{"formula": "LiAu2ZnAl", "sg": "P3m1", "xc": "LAK", "DOS near EF (about ±0.2 eV) [states/eV per atom]": 0.328}
{"formula": "rock-salt TiC", "sg": "Fm-3m", "case": "+1% uniaxial strain along [110]", "xc": "DFT-LDA", "DOS near EF (about ±0.2 eV) [states/eV per atom]": 0.149, "ΔE vs. the undeformed cell [meV atom⁻¹]": 1.341, "uniaxial stress (tension positive) [GPa]": 4.489}
{"formula": "Mg2AuAg", "sg": "P4/mmm, no. 123", "xc": "DFT-LDA", "DOS near EF (about ±0.2 eV) [states/eV per atom]": 0.270, "Fermi-surface average of vF [10⁵ m/s]": 12.08}
{"formula": "Sb3AlNAs3", "sg": "Cm, no. 8", "case": "same cell size and shape as In3AlNAs3", "xc": "DFT-LDA", "DOS near EF (about ±0.2 eV) [states/eV per atom]": 0.408}
{"formula": "Ti3Ga", "sg": "I4/mmm", "xc": "DFT-LDA", "DOS near EF (about ±0.2 eV) [states/eV per atom]": 0.921, "Fermi-surface average of vF [10⁵ m/s]": 2.584}
{"formula": "LaGe", "sg": "Pnma", "case": "on the lattice of ZrGe", "xc": "DFT-LDA", "DOS near EF (about ±0.2 eV) [states/eV per atom]": 0.789}
{"formula": "IrN2", "sg": "Pnnm, no. 58", "xc": "DFT-LDA", "DOS near EF (about ±0.2 eV) [states/eV per atom]": 0.358}
{"formula": "TaNbAsP", "sg": "Pmm2, no. 25", "case": "ε_biax = -1% in the (001) plane", "xc": "DFT (PBEsol)", "DOS near EF (about ±0.2 eV) [states/eV per atom]": 0.107, "ΔE vs. the undeformed cell [meV atom⁻¹]": 3.984, "average in-plane stress (tensile positive) [GPa]": -3.808}
{"formula": "Nb2TaMo", "sg": "C2/m, no. 12", "case": "same cell size and shape as Nb2WMo", "xc": "DFT (r2SCAN)", "DOS near EF (about ±0.2 eV) [states/eV per atom]": 1.098, "Fermi-surface average of vF [10⁵ m/s]": 5.538, "intraband plasma frequency ωp (isotropic average) [eV]": 8.412, "direction-averaged ρλ [10⁻¹⁶ Ω m²]": 4.904}
{"formula": "CaYNi2As2", "sg": "P-3m1", "xc": "vdW-DF-C09", "DOS near EF (about ±0.2 eV) [states/eV per atom]": 0.473}
{"formula": "Zr2Zn3Ga", "sg": "Pmm2, no. 25", "xc": "DFT (r2SCAN)", "DOS near EF (about ±0.2 eV) [states/eV per atom]": 0.463}
{"formula": "CuAl5", "sg": "P2/m, no. 10", "case": "same cell size and shape as AgAl5", "xc": "MS-PBEl", "DOS near EF (about ±0.2 eV) [states/eV per atom]": 0.390}
{"formula": "YNi2Al3", "sg": "P6/mmm, no. 191", "xc": "hybrid DFT (HSE06)", "DOS near EF (about ±0.2 eV) [states/eV per atom]": 0.417}
{"formula": "ordered Zr0.5Hf0.5Ru", "sg": "P4/mmm, no. 123", "xc": "optB86b-vdW", "DOS near EF (about ±0.2 eV) [states/eV per atom]": 0.273, "Fermi-surface average of vF [10⁵ m/s]": 5.204}
{"formula": "Ra2HgSeO6", "sg": "Fm-3m, no. 225", "xc": "AM05+U", "DOS near EF (about ±0.2 eV) [states/eV per atom]": 0.670}
{"formula": "AlNb5", "sg": "Cmmm, no. 65", "case": "at 7.5 GPa", "xc": "vdW-DF-cx", "DOS near EF (about ±0.2 eV) [states/eV per atom]": 0.869}
{"formula": "ordered Ta0.25Nb0.75", "sg": "P2/m, no. 10", "xc": "SCAN", "DOS near EF (about ±0.2 eV) [states/eV per atom]": 1.448, "Fermi-surface average of vF [10⁵ m/s]": 4.211}
{"formula": "AgInSe2", "sg": "R-3m", "xc": "TM", "DOS near EF (about ±0.2 eV) [states/eV per atom]": 0.257, "Fermi-surface average of vF [10⁵ m/s]": 3.629}
{"formula": "Hf2ZrS4Te2", "sg": "P3m1, no. 156", "case": "at 4 GPa", "xc": "rVV10", "DOS near EF (about ±0.2 eV) [states/eV per atom]": 0.278}
{"formula": "CaAg3Ga2", "sg": "Cmmm, no. 65", "xc": "MS2", "DOS near EF (about ±0.2 eV) [states/eV per atom]": 0.336}
{"formula": "Ti5Al2", "sg": "C2/m, no. 12", "case": "at 6 GPa", "xc": "hybrid DFT (HSE06)", "DOS near EF (about ±0.2 eV) [states/eV per atom]": 0.567}
{"formula": "Ge2SSeTe2", "sg": "P3m1, no. 156", "case": "same cell size and shape as Hf2SSeTe2", "xc": "rMS-RPBEl", "DOS near EF (about ±0.2 eV) [states/eV per atom]": 0.637}
{"formula": "HgAl2", "sg": "Fm-3m, no. 225", "case": "same cell size and shape as AuAl2", "xc": "DFT (PBEsol)", "DOS near EF (about ±0.2 eV) [states/eV per atom]": 0.242, "Fermi-surface average of vF [10⁵ m/s]": 9.063}
{"formula": "Heusler HfPd2Sn", "sg": "Fm-3m, no. 225", "case": "ε_biax = -1.6% in the (001) plane", "xc": "DFT-LDA", "DOS near EF (about ±0.2 eV) [states/eV per atom]": 0.393, "Fermi-surface average of vF [10⁵ m/s]": 5.140, "ΔE vs. the undeformed cell [meV atom⁻¹]": -1.260, "average in-plane stress (tensile positive) [GPa]": 0.608}
{"formula": "TaMo3", "sg": "Cmcm, no. 63", "xc": "hybrid DFT (HSE06)", "DOS near EF (about ±0.2 eV) [states/eV per atom]": 0.356}
{"formula": "Pb2Hg2SeTe3", "sg": "R-3m", "xc": "DFT-LDA", "remark": "doubtful", "DOS near EF (about ±0.2 eV) [states/eV per atom]": 0.291}
{"formula": "RuNiIr", "sg": "I4mm", "case": "on the lattice of RuNiCu", "xc": "DFT (r2SCAN)", "DOS near EF (about ±0.2 eV) [states/eV per atom]": 1.192, "Fermi-surface average of vF [10⁵ m/s]": 4.127, "intraband plasma frequency ωp (isotropic average) [eV]": 7.688, "basal-plane Drude plasma energy ħω_p [eV]": 8.017, "unscreened plasma frequency along c [eV]": 6.984, "direction-averaged ρλ [10⁻¹⁶ Ω m²]": 4.411}
{"formula": "SrCu5", "sg": "F-43m, no. 216", "case": "same cell size and shape as SrAu5", "xc": "DFT (PBEsol)", "DOS near EF (about ±0.2 eV) [states/eV per atom]": 0.492}
{"formula": "TiNb2C2", "sg": "R-3m, no. 166", "xc": "DFT (r2SCAN)", "DOS near EF (about ±0.2 eV) [states/eV per atom]": 0.259, "intraband plasma frequency ωp (isotropic average) [eV]": 3.378, "basal-plane Drude plasma energy ħω_p [eV]": 3.480, "unscreened plasma frequency along c [eV]": 3.166, "direction-averaged ρλ [10⁻¹⁶ Ω m²]": 23.14, "ρλ perpendicular to the c-axis [10⁻¹⁶ Ω m²]": 22.34}
{"formula": "W2MoGeC4", "sg": "P3m1", "case": "+1% biaxial strain in the (11-20) plane, other dimensions held", "xc": "mBEEF", "DOS near EF (about ±0.2 eV) [states/eV per atom]": 0.505}
{"formula": "Sc3GaO", "sg": "P63/mmc, no. 194", "xc": "DFT (r2SCAN)", "remark": "doubtful: the average over energy may be far from the value at the Fermi level itself, and can even change the other way", "DOS near EF (about ±0.2 eV) [states/eV per atom]": 1.003}
{"formula": "SrAg2GaGe", "sg": "I4mm", "xc": "DFT (r2SCAN)", "DOS near EF (about ±0.2 eV) [states/eV per atom]": 0.368, "intraband plasma frequency ωp (isotropic average) [eV]": 5.508, "basal-plane Drude plasma energy ħω_p [eV]": 4.687, "unscreened plasma frequency along c [eV]": 6.860, "direction-averaged ρλ [10⁻¹⁶ Ω m²]": 14.42, "ρλ perpendicular to the c-axis [10⁻¹⁶ Ω m²]": 17.91}